Computed values

We ran ωB97M-V/SMD//B3LYP-D4 on the aqueous cleavage of the Zr-O bond of Zr(OH)3-OZr(OH)3 (a cluster model of ZrO2) by OH⁻ (4 further explicit waters, etchant at 1 mol/L, hydrolysis) (remark: this method missed its lab check; the change with temperature is unreliable; the metal has fewer neighbors than in many solids, so may react far more easily than its film; the metal may hold too few waters; ωB97M-V's barriers on metals are below measured ones; forms with a further bridge, which can be much lower, were left out) and found that its overall free-energy barrier ΔG‡ (80 °C, largest climb from the reactants or any earlier minimum) is 46.1 kJ mol⁻¹ and its base-10 logarithm of the per-bond Eyring rate in s⁻¹ at 80 °C and an etchant concentration of 1 mol L⁻¹ is 6.1.
When the reaction Al(CH3CH(CH2)CH3)3* + Ni(tmeda)Cl2* → Al(CH3CH(CH2)CH3)3Cl* + Ni(tmeda)Cl* on Al-terminated Ni2Al3(10-11) (tmeda: tetramethylethylenediamine) is calculated with r2SCAN+rVV10//rev-vdW-DF2 (remark: this method puts whole depositions too far uphill), the surface reaction energy ΔE, each adsorbate in its own cell is -0.40 eV.
We ran rev-vdW-DF2 on the band of the antisymmetric N-H stretch of weakly hydrogen-bonded NH2 bonded to Hf and Si (one mode per cell) at the reacting site after the step N-H* + HfCl4 → N-HfCl3* + HCl on β-Si3N4(0001) with 6.0 NH2 and 6.0 NH per nm² (1.5 nm² cell) (remark: such values missed their lab check in r2SCAN+rVV10; the product may have lower forms) and found that its ω_harm is 3447 cm-1.
When gaseous MoO2Cl(NMe2) (name: chloro(dimethylamido)dioxomolybdenum) is calculated with G0W0@ωB97X-D3(BJ)//ωB97X-D3(BJ) (remark: not checked against measurements), the binding energy of occupied level 19 counted down from the HOMO, degenerate levels counted once is 28.6 eV.
When the reaction PH3(g) → PH2* + H* (dissociative adsorption; PH2 goes to the Ga atom and H to the N atom) at two bonded surface atoms (bare Ga and bare N) on clean GaN (10-10) (1.32 nm² surface cell) is calculated with transition-state theory on HSE06-D3(BJ)//r2SCAN+rVV10 (remark: r2SCAN+rVV10 missed its lab check on barriers), the log10 of the rate in s⁻¹ per unoccupied site for gas-phase reactant at 1 Torr crossing the barrier at 700 °C is 4.0, the log10 of the rate in s⁻¹ per unoccupied site for gas-phase reactant at 1 Torr crossing the barrier at 900 °C is 3.9, the log10 of the rate in s⁻¹ per unoccupied site for gas-phase reactant at 1 Torr crossing the barrier at 1100 °C is 3.8, the log₁₀ of the first-order rate constant for reaction from the adsorbed state, in s⁻¹, at 700 °C is 9.1, the log₁₀ of the first-order rate constant for reaction from the adsorbed state, in s⁻¹, at 900 °C is 9.8 and the log₁₀ of the first-order rate constant for reaction from the adsorbed state, in s⁻¹, at 1100 °C is 10.3.
When a hydroxyl's H at interstitial H (charge -1; with two electrons trapped on metals) in a-InGaO (In:Ga = 1:5) is calculated with LAK on r2SCAN geometries (remark: such values missed their lab check, which had only other elements; a learned potential made the glass; some sites may ionize in a larger cell; some sites aren't minima in HSE06; most sites include a lasting rearrangement of the glass; most sites are probably less stable than at charge +1), the average absolute value of C_Q(²H) across 33 sites is 0.247 MHz, the min. absolute ²H QCC (C_Q, 33 sites) is 0.150 MHz, the ²H C_Q magnitude (max. of 33 sites) is 0.310 MHz, the 1σ variation over 33 sites in the unsigned ²H NMR quadrupolar coupling C_Q is 0.041 MHz, the average of abs(C_Q) for hydrogen-2 over the 11 sites where the O it is bound to is bonded to 2 Ga is 0.238 MHz and the average of abs(C_Q) for hydrogen-2 over the 4 sites where the O it is bound to is bonded to 3 Ga is 0.267 MHz.
When HCl on Si-terminated PtSi(011) (cell axes b < a < c) pre-covered with 7.6 Pt/nm² (surface cell area 1.58 nm²) is calculated with RPBE//rev-vdW-DF2 (remark: the same calculation in rev-vdW-DF2 missed its lab check on clean surfaces; an adsorbed state may be short-lived; the layer has a lower arrangement that the search missed; it binds differently on the clean surface), the E_ads − E_ads(clean surface), positive if weaker is 0.07 eV.
When the 13 O atoms (those within 4 Å of the defect) at interstitial H (charge -1; as H on metal; nearest metals Zn at 1.7 Å, Zn at 1.7 Å, Ga at 3.1 Å, Ga at 3.2 Å and Ga at 3.4 Å) in amorphous Ga-Zn oxide (Ga:Zn = 1:1) is calculated with r²SCAN (remark: not checked against measurements; a learned potential made the glass; usually not the lowest form at this charge; without the cell's charged background, about 0.2 eV higher per unit of positive charge), the mean initial-state chemical shift in O 1s binding energy with respect to the same sites in the defect-free host is -0.21 eV.